hybrid DFT (HSE06) gives Rb2ThO3 (C2/m) a calculated least direct gap of 4.80 eV, a density of 6.16 g/cm³ and an energy above competing phases of -72 meV/atom. In experiments on Rb2ThO3 (cubic), the density is 6.069 g/cm³ (theoretical (X-ray) density).
hybrid DFT (HSE06) predicts that Mg3GeSe4 (R3m) has a calculated least direct gap of 0.36 eV.
hybrid DFT (HSE06) gives TlBiF4 (P4/mmm) a calculated least direct gap of 5.03 eV.
hybrid DFT (HSE06) predicts that NaLaSnSe4 (P21) has a calculated least direct gap of 2.53 eV.